Computed values

With RPBE//rev-vdW-DF2, we obtain for the reaction RuF5* + Si* → RuF4* + SiF* on Ru(0001) (remark: this method puts whole depositions too far uphill) a reaction energy with each species adsorbed separately of -1.71 eV. With rev-vdW-DF2, we obtain for the Mo(110) surface reaction step Al(CH$_3$)$_2$(s) + MoF$_5$(s) → Al(CH$_3$)$_2$F(s) + MoF$_4$(s), with (s) denoting an adsorbed surface species (remark: this method puts whole depositions too far uphill; a pose with a barely broken bond is lower) a reaction energy with each species adsorbed separately of -1.03 eV. With r²SCAN+rVV10, we obtain for the reaction MoO2Br2 → MoO2Br2* (in which the surface's Si-N bond parts) at a full inhibitor layer of acetylacetone (enol) (bound by Hacac + NH2* → C5H7O2* + NH3; 3.4 per nm²), less one molecule per cell, on NH$_2$/NH-terminated amorphous Si$_3$N$_4$ (4.3 NH$_2$/nm², 4.3 NH/nm²) (1.16 nm² supercell) (remark: not checked against measurements; its edge-sharing tetrahedra may be unusually reactive; one patch of a glass that a learned potential made; the slab has a lower form) an energy of the adsorbed products relative to the separated reactants of -1.10 eV. With optB88-vdW//rev-vdW-DF2, we obtain for the reaction TiCpCl* → Ti(Cp)* + Cl* on Al-terminated Al3Ti(110) (remark: this method puts whole depositions too far uphill) a reaction energy with each species adsorbed separately of 0.13 eV. Calculations on the NH* + O* -> OH* + N* step on the Ni(111) slab with RPBE//rev-vdW-DF2 (remark: not checked against measurements) yield a reaction energy with each species adsorbed separately of 0.53 eV. Calculations on the reaction Al(CH$_3$)$_3$* + CuCl* → Al(CH$_3$)$_3$Cl* + Cu* on the Al-terminated θ-CuAl$_2$(001) surface with r²SCAN+rVV10//rev-vdW-DF2 (remark: this method puts whole depositions too far uphill; the surface itself rearranges) yield a reaction energy with each species adsorbed separately of 0.11 eV. Calculations on the reaction C11H19O2* + H2O → Hthd + OH* at a full inhibitor layer of 2,2,6,6-tetramethyl-3,5-heptanedione (enol) (bound by Hthd → C11H19O2* + ½ H2; 1.3 per nm²) on bare W(110) (1.48 nm² cell) with RPBE//r²SCAN+rVV10 (remark: r2SCAN+rVV10 missed its lab check on layers' densities and losses) yield an energy of the adsorbed products relative to the separated reactants of 0.62 eV, a ΔE$_{rxn}$ (separated reactants → separated products) of -0.36 eV, a reaction energy from the separated reactants to the separated products, with the surface annealed of -0.46 eV and a ΔE$_{des}$ (gaseous product) of -0.98 eV. Calculations on the reaction CH3CH* → CH3* + CH* on Si-terminated tetragonal MoSi2(112) with r²SCAN+rVV10//rev-vdW-DF2 (remark: not checked against measurements; the surface itself rearranges) yield a reaction energy with each species adsorbed separately of -0.85 eV. Calculations on the reaction between adsorbed cyclopentadienyl and an adsorbed oxygen atom on rhodium (111) giving cyclo[CCHCHCHCH] and OH (both adsorbed) with RPBE//rev-vdW-DF2 (remark: not checked against measurements) yield a reaction energy with each species adsorbed separately of 1.04 eV. Calculations on the reaction aniline → NHPh* + H* (by N-H scission, opening one of the surface's Si-Ge bonds) on Si$_{0.5}$Ge$_{0.5}$(100)(2×1) at 1 ML H coverage (one H on each dimer atom) (1.22 nm² supercell) with r²SCAN+rVV10 (remark: not checked against measurements; one random arrangement of the alloy) yield an energy of the adsorbed products relative to the separated reactants of -0.50 eV. With r²SCAN+rVV10//rev-vdW-DF2, we obtain for AlCl$_2$* dissociation to AlCl* + Cl* on the Al$_3$Sc(111) surface exposing both Al and Sc (remark: this method puts whole depositions too far uphill) a reaction energy with each species adsorbed separately of -0.12 eV. With ωB97M-V//r²SCAN+rVV10, we obtain for the reaction O-H* + AlEt3 → O-AlEt2* + C2H6 (AlEt3 = triethylaluminium) on amorphous SiO$_2$ surface with an OH density of 4.1 nm⁻² (1.45 nm² supercell) (remark: not checked against measurements; one patch of a glass that a learned potential made; the slab has a lower form) an energy of the adsorbed products relative to the separated reactants of -2.92 eV, a ΔE$_{rxn}$ (separated reactants → separated products) of -2.67 eV and a ΔE$_{des}$ (gaseous product) of 0.26 eV. Calculations on the reaction Ta(N(CH3)2)4(NH2)* + H* → Ta(N(CH3)2)3(NH2)* + HN(CH3)2* on N-terminated ε-TaN(10-11) with r²SCAN+rVV10//rev-vdW-DF2 (remark: this method puts whole depositions too far uphill) yield a reaction energy with each species adsorbed separately of -1.48 eV. With RPBE//rev-vdW-DF2, we obtain for the reaction CCHCHCC* → CCHCHC* + C* on Ir(211) (remark: not checked against measurements) a reaction energy with each species adsorbed separately of -0.05 eV. With rev-vdW-DF2//r²SCAN+rVV10, we obtain for the reaction SiCl2(g) → SiCl2* (addition to dangling bonds; the Si atom bridges the two sites) at the two atoms of one dimer (bare Ge and bare Ge) on otherwise chlorine-covered germanium (001)-(2×1) surface (2.56 nm² surface cell) (remark: not checked against measurements) a reaction energy relative to the separated reactants of -1.57 eV. With RPBE//r²SCAN+rVV10, we obtain for the ligand transfer F* + Hacac → acac* + HF, which hands acac to a top In atom (originally bonded to 6 F) on InF3(01-12) (1.17 nm² cell) (remark: not checked against measurements; the product has a lower form) a ΔE$_{rxn}$ (separated reactants → separated products) of 1.20 eV and an energy to desorb the gaseous product of 0.70 eV. Calculations on the reaction HiPr-amd* → iPr-amd* + H* on Al/Ni-terminated NiAl(110) (HiPr-amd: N,N'-diisopropylacetamidine, iPr-amd: N,N'-diisopropylacetamidinate) with r²SCAN+rVV10//rev-vdW-DF2 (remark: not checked against measurements) yield a reaction energy with each species adsorbed separately of -0.35 eV. Calculations on the etch step (*Si)2GeF2 → the surface without it + GeF2(g) (GeF2 leaving; once the site has reacted with 1 F2; Ge in place of the reacting Si atom) on (2×1)-reconstructed Si(100) carrying one F on every dimer atom (1.18 nm² surface cell) with RPBE//r²SCAN+rVV10 (remark: not checked against measurements) yield an energy change of the surface reaction up to the adsorbed products, without desorption of 1.26 eV. With ωB97M-V//r²SCAN+rVV10, we obtain for the reaction O-H* + O-MoO2Cl* → (O)2MoO2* + HCl (later ligand exchange; following O-H* + MoO2Cl2 → O-MoO2Cl* + HCl; the grafted Mo is bonded to two O and one OH of the surface) on m-HfO$_2$(001) surface hydroxylated with 7.6 bridge-bonded OH per nm² (1.06 nm² surface cell) (remark: not checked against measurements) an energy change of reaction, final state = separated products of 1.83 eV and a best-site reaction energy, products separated of 1.40 eV. With r²SCAN+rVV10//rev-vdW-DF2, we obtain for the decomposition of surface-bound CH$_3$NHCH$_2$ to surface-bound CH$_3$NHCH and hydrogen adatom on Co(0001) (remark: not checked against measurements) a reaction energy with each species adsorbed separately of -0.06 eV. Calculations on the reaction SiH2(g) → SiH2* (addition to dangling bonds; the Si atom bridges the two sites) at an atom of a step's edge and a top atom bonded to it (bare C and bare Si) on stepped 4H-SiC(0001) surface with bilayer steps, H-terminated except at the reaction site (2.62 nm² surface cell) with r²SCAN+rVV10 (remark: not checked against measurements; a structure isn't fully relaxed) yield a reaction energy relative to the separated reactants of -3.57 eV. With RPBE//rev-vdW-DF2, we obtain for the reaction AlH3Br* → AlH2Br* + H* on Al-terminated γ-TiAl(110) (remark: this method puts whole depositions too far uphill; a bond is so stretched that an adsorbate may be little more than its pieces) a reaction energy with each species adsorbed separately of -0.22 eV. Calculations on the reaction Ti(N(CH3)2)3(NH2)(Cp)* → Ti(N(CH3)2)3(Cp)* + NH2* on N/Ti-terminated TiN(100) with r²SCAN+rVV10//rev-vdW-DF2 (remark: this method puts whole depositions too far uphill) yield a reaction energy with each species adsorbed separately of 0.59 eV.